Computed values

With PET-OMAD-S (machine-learned potential), we obtain for Sc2ZnAl3 (#194) an elastic modulus C44 of 51.18 GPa, a ν_VRH of 0.226, a vL (polycrystal) of 6.441 km/s, a polycrystalline shear wave velocity of 3.833 km/s and a Debye temperature (elastic) of 487.9 K.